DFT results

crystal & case & theory & remark & electron affinity [eV] \\
\hline
MnN$_{3}$SrZr & thin film exposing the (110) face, ≈9-Å-thick layer with the outermost Sr substituted by Ca, indices in the ordered crystal's lattice basis & HSE & doubtful & 2.72 \\